[r2SCAN on HSE06 geometries] 2H-AlN, Ga–vacancy defect pair (Ga_Al–Va_Al), charge -1, spin 1, about C1 symmetry, nucleus: Al with 4 N at 1.86 to 1.89 Å, 3.8 Å from the atom with the most spin, mean of 2 alike: ²⁷Al quadrupolar coupling constant = 2.84 MHz, atomic spin population (Voronoi partitioning) = -0.002 electrons